RPBE//rev-vdW-DF2 gives the reaction Ru(acac)2(CO)2* → Ru(acac)2(CO)* + CO* on Al-terminated RuAl(100) precovered with 14.9 Al per nm² (1.61 nm² cell, acac: acetylacetonate) (remark: the layer is metastable) a TS energy vs. gas-phase reactant of 1.38 eV.
PBEsol predicts that HfO₂:Ag (Pca2₁, 6.25% cation-site substitution, 4.69% of O sites vacant for charge balance) (stress-free, Hf₃₀Ag₂O₆₁ SQS supercell, one configuration) (remark: not checked against measurements; uncertain, as one strain is very soft) has a Hill-averaged bulk modulus of 198 GPa and a shear modulus (Voigt–Reuss–Hill average) of 83 GPa.
rev-vdW-DF2 predicts that the Ru(0001) surface step HCHO(a) → HCO(a) + H(a) (1.9 MeCp/nm² preadsorbed) (1.59 nm² surface supercell) (remark: this method missed its lab check on clean surfaces' barriers) has an activation energy (Ea) relative to the adsorbed reactant state of 0.14 eV.
r²SCAN on r²SCAN+rVV10 geometries predicts that a surface Ti atom (bonded to 9 Ti, and to 2 O of the adsorbate; 0.2 Å above the adsorbate-free surface's top heavy atom; one of 2 alike) beside reacted RuO4 (split into ORu (on Ti) and 3 × O (on Ti)) on clean Ti(0001) surface (surface coverage 0.84 nm⁻²) (remark: other products may be lower) has an atoms-in-molecules (AIM) charge on Ti in the ground state of 0.93 e, a QTAIM charge of Ti in the presence of the core hole, including the hole's charge of 0.40 e and a spread of the Ti 2p3/2 initial-state shifts across like atoms (highest minus lowest) of 0.08 eV.
HSE06 on r²SCAN+rVV10 geometries predicts that HfO₂:Sr (Pca2₁, 6.25% cation-site substitution, 3.12% of O sites vacant for charge balance) ((001) film with εxx = εyy = 0% in the film plane, one Hf₃₀Sr₂O₆₂ SQS supercell, all polar units switched together via the tetragonal phase) (remark: not checked against measurements; the tetragonal structure is distorted) has a polarisation switching barrier of 66.5 meV per formula unit.
r²SCAN ΔSCF on r²SCAN+rVV10 geometries predicts that a surface W atom (bonded to 10 W, and to F of the adsorbate; 1.2 Å below the adsorbate-free surface's top heavy atom) beside reacted MoF6 (split into F5Mo (on O and W) and F (on W)) on half-monolayer (2×1) phase of O in triply coordinated sites on W(110) (surface coverage 0.88 nm⁻²) (remark: its lab check passed, but had no case like this; other products may be lower) has a W 4f7/2 core-level binding energy relative to EF (calibrated against one experimental peak) of 31.30 eV, a W 4f7/2 chemical shift referenced to the substrate's own W 4f7/2 line of -0.09 eV, an initial-state contribution to the W 4f7/2 core-level shift relative to the substrate peak of 0.11 eV and a core-hole screening contribution to the W 4f7/2 BE shift relative to the substrate signal of -0.20 eV.
r²SCAN+rVV10//rev-vdW-DF2 predicts that the reaction H2* → 2 H* on Al-terminated Al3Ti(110) precovered with 3.6 N(CH3)2 per nm² (1.4 nm² surface supercell) (remark: not checked against measurements) has a reaction energy at infinite separation of the adsorbed species of -0.73 eV.
HISS gives Zn-on-Al substitutional defect near the amorphous Al₂O₃/amorphous InGaZn₄O₇ heterointerface (1.9 Å from interface 2 in a-Al₂O₃, coordinated by 5 O) (remark: one site in one model; shallow levels aren't counted) an energetically favored charge state with the Fermi level at the top of the valence band of amorphous InGaZn₄O₇ of 1 e and a q(EF = E_CBM), a-InGaZn₄O₇ of -1 e.
transition-state theory on PBEsol with r²SCAN+rVV10's prefactor gives a single Ag adatom on the Ag(110) surface (remark: the same calculation in r2SCAN+rVV10 missed its lab check on barriers) a surface-diffusion hop rate per path, lowest-barrier direction, 25 °C of 6.7e+06 s⁻¹, a surface-diffusion hop rate per path, lowest-barrier direction, 100 °C of 8.1e+07 s⁻¹, a surface-diffusion hop rate per path, lowest-barrier direction, 250 °C of 1.4e+09 s⁻¹ and a surface-diffusion hop rate per path, lowest-barrier direction, 400 °C of 6.8e+09 s⁻¹.
r²SCAN+rVV10 gives tetragonal (P42/nmc) ZrO2 with Sc on 6.25% of the cation sites and W on 3.12% of the cation sites (stress-free, one quasi-random Zr29Sc2WO64 cell) (remark: the cell is held, and may deform if free) a ⟨Z*⟩ of Sc of 4.07 e, a ⟨Z*⟩ of Zr of 5.45 e, a ⟨Z*⟩ of W of 6.24 e and a ⟨Z*⟩ of O of -2.70 e.
HSE06 predicts that a C dopant on a N site adjacent to a C dopant on a N site in sinoite (N₂OSi₂) (spin-1 center in the 0 charge state, symmetry close to C1) (remark: such values missed their lab check; not corrected for spin contamination) has a DSS of 2799 MHz and a magnitude of the zero-field splitting parameter E (spin-spin contribution only) of 628 MHz.
r²SCAN gives phosphorus substituted for ruthenium at the coincidence-site-lattice (CSL) interface of RuAl(110) and Ti(0001) (in place of ruthenium at 1.1 Å from the interface, solute coverage of one atom per 1.26 nm², 10 surface cells matched to 18, twisted by 5.3°, titanium under -2.2% and -4.2% strain) (remark: not checked against measurements; an idealized interface, with no sites tried inside the Ti) an energy change on moving the solute from a substitutional site in bulk RuAl to the segregation site of -0.22 eV.